DFT results

Compound  Space group  System  Functional  Remark  Result  expt.
Ta2CrC3  P-3m1  Nb substituting for Cr, 1 in 8  DFT (PBEsol)  -  density of states within about 0.4 eV of the Fermi energy 0.440 states/eV per atom; spin polarization near the Fermi level 19.91 %; total spin magnetic moment of the cell 11.24 μB; max. atomic spin moment ms 1.613 μB  -
orthorhombic CrIrCo2  Cmcm  (001) slab, film thickness 4.0 Å  HSE03  -  density of states within about 0.2 eV of the Fermi energy 0.372 states/eV per atom; spin polarization near the Fermi level -1.16 %; max. atomic spin moment ms 3.047 μB  -
orthorhombic Cs2Te3  Immm  neutral missing Cs atom, Cs-rich limit, 35-atom supercell  SevenNet-l3i5 (machine-learned potential)  -  defect formation energy 1.83 eV  -
cubic Ta  Fd-3m  -  hybrid DFT (HSE06)  -  theoretical band gap Eg 0.00 eV  Ta (phase not stated): band gap = 0 eV (a metal, no gap)
CsH  P63/mmc  (10-10) surface, 18.6 Å film  DFT (LDA)  -  CBM depth below vacuum 0.68 eV  -
Zr3In  I4/mmm  neutral Zr vacancy (site 1 of 2), 36-atom cell, Zr-rich  DFT (r2SCAN)  -  defect formation energy 2.32 eV  -
trigonal Hf6CN2  P-31m  neutral H interstitial, 27-atom supercell  r2SCAN+SOC  -  density of states within about 0.4 eV of the Fermi energy 0.592 states/eV per atom  -
tetragonal ordered Sr0.5Ca0.5RhGe  P4mm  Ta-for-Ca substitution, sublattice concentration 1/4  MS0  doubtful: it includes the strain energy of another functional's geometry  ΔE_sub 1.95 eV  -